- CsCl-type RuAl, uniaxial strain ∥ [111]: -4.5%: vdW-DF-cx bulk resistivity × MFP, basal plane 5.564 10⁻¹⁶ Ω m², (ρλ)_c 5.518 10⁻¹⁶ Ω m², strain energy Es 33.74 meV/atom, uniaxial stress σ (positive in tension) -19.15 GPa
- SrBeSbH (space group P3m1): PET-MAD-S 1.6 (machine-learned potential) mean atomic volume 19 Å³/atom
- NaLi2F3 (space group Immm): SevenNet-l3i5 (machine-learned potential) Voigt–Reuss–Hill shear modulus 23.53 GPa, Young's modulus (Voigt–Reuss–Hill average) 61.09 GPa, Poisson's ratio (Voigt–Reuss–Hill average) 0.298, longitudinal wave speed cL in a polycrystal 5.730 km s⁻¹, polycrystalline transverse sound velocity 3.071 km s⁻¹, Debye characteristic temperature from elastic data 467.6 K
- LiAgGa2S4 (space group I-42m, No. 121): LAK (remark: doubtful) directionally averaged hole effective mass (harmonic mean) 1.121 m₀
- ordered Ta5Mo0.5W0.5 (space group C2/m, No. 12), +1.5% (001) biaxial strain, out-of-plane dimension fixed: HSE06 theoretical band-gap energy 0.0 eV
- BaMgOPo (space group P63mc, No. 186): PBEsol εs 12
- HfTa3C4 (space group Cmmm): HISS Debye characteristic temperature from elastic data 615.7 K
- NbCo2Sn (space group Fm-3m, No. 225): MACE-MPA-0 (machine-learned potential) (remark: without LO-TO splitting) ω_max(Γ) 208 cm⁻¹
- BaSr2CaTa2O9 (space group P-3m1): PBEsol (remark: doubtful) directionally averaged hole effective mass (harmonic mean) 1.362 m₀
- WMoIrCo (space group Pmmm, No. 47), +1.2% (001) biaxial strain: PBEsol electronic density of states near the Fermi level (within about 0.2 eV) 0.544 states/eV per atom, Fermi velocity averaged over the Fermi surface 5.844 10⁵ m/s, strain energy Es 6.563 meV/atom, ⟨σ∥⟩ (tension positive) 6.392 GPa
- Mg3Te2S (space group Cc, No. 9): HSE06 (remark: doubtful: it includes the strain energy of another functional's geometry) excess enthalpy over a mechanical mixture of F-43m MgTe and F-43m MgS 26.39 meV/atom
- CsNO3 (space group Pmmn): SOGGA (remark: without LO-TO splitting) ω_max(Γ) 1424 cm⁻¹